{"compound": "H₅O₁₀P₃", "space_group": "P1̄", "method": "DFT (r2SCAN)", "electron effective mass [m_0]": 0.52}
{"compound": "Ge₄SSeTe₂", "space_group": "Pm", "method": "r²SCAN+rVV10", "electron effective mass [m_0]": 0.23}
{"compound": "TiSn2S6", "space_group": "C2/m", "system": "sheet, 2 layers", "method": "GLLB-SC", "electron effective mass [m_0]": 0.91}
{"compound": "ScAlO3", "space_group": "R3c", "method": "DFT (LDA)", "remark": "doubtful", "electron effective mass [m_0]": 2.72}